First-principles data

Within r²SCAN on r²SCAN+rVV10 geometries, a slab model of the monoclinic ZrO$_{2}$ (001) surface (P21/c, free-standing, 6 cation layers) (unpassivated slab, 2×1 in-plane supercell, 1 Zn in place of Zr and 1 missing O per 54 Å², dopants in the second cation plane) (remark: not checked against measurements) is found to have a doping energy with wurtzite ZnO as Zn reservoir and monoclinic ZrO$_{2}$ as product phase of 1.011 eV per Zn and a change in E$_{vac}$(dopant side) − E$_{vac}$(far side) due to doping of -0.11 eV.